Simulation summary

We ran AM05 on hexagonal LaCo₅ [P6/mmm, No. 191] (at the lattice parameters of LaPt₅) (remark: doubtful) and found that its N(E) within ~0.2 eV of EF is 2.101 states/eV per atom.